Calculated properties

| crystal | space group | theory | magnetic moment [μB/atom] |
|---|---|---|---|
| Ta2Fe3Co | P63/mmc | r²SCAN | 1.37 |
| orthorhombic YMoN2 | Pnma, orthorhombic | r²SCAN | 0.00 |
| tetragonal scheelite BiVO4 | - | r²SCAN | 0.00 |
| orthorhombic PtAl4Ge5 | Cmcm, orthorhombic | r²SCAN | 0.00 |